Computed values

HSE06 + spin-orbit coupling predicts that holes in Na3AlF6 (space group Immm) has a Seebeck coefficient S at T = 600 K and doping concentration 1e+18 cm⁻³ of 870 uV/K, a Seebeck coefficient S at T = 600 K and doping concentration 1e+19 cm⁻³ of 672 uV/K, a Seebeck coefficient S at T = 600 K and doping concentration 1e+20 cm⁻³ of 474 uV/K and a Seebeck coefficient S at T = 600 K and doping concentration 1e+21 cm⁻³ of 275 uV/K.